Calculated properties

When neutral Te_{S} (site 3 of 4) in ordered PtS0.8Se0.6Te0.6 (No. 156) (45-atom cell) is calculated with HSE06+D3(BJ), the density of states within about 0.4 eV of the Fermi level is 0.164 states/eV per atom.